First-principles data

Formula; System; Method; Remark; Onset energy of the oxygen K-edge NEXAFS spectrum at the 0.25 Mb level [eV]; O K-edge XAS centroid (528–548 eV) [eV]; O K-edge XAS peak position (1st of 2 peaks) [eV]; Energy of the 2nd of 2 maxima in the oxygen K-edge X-ray absorption spectrum [eV]
low-density amorphous InGaZnO4 (4.75 g/cm³); mean spectrum of 8 random O atoms, pristine structure from quench run 6, 1 eV line broadening, absolute energy scale set by the measured peak of ZnO; LAK with a full core hole on r2SCAN geometries; "such values missed their lab check; a learned potential made the glass"; 531.42; 538.39; 533.8; 538.9